bare Cu(111), surface Cu atom (bonded to H and 9 Cu; level with the adsorbate-free surface's top heavy atom; one of 3 alike) beside reacted SiH3(NiPr2) (split into C6H16NSi (on Cu) and H (on Cu)), coverage 1.14 per nm² | PBEsol ΔSCF on r2SCAN+rVV10 geometries (remark: its lab check passed, but had no case like this; other products may be lower) | Cu 2p3/2 binding energy (referenced to the Fermi level, calibrated to one measured line) 932.71 eV | ΔBE(Cu 2p3/2) vs. the substrate peak -0.10 eV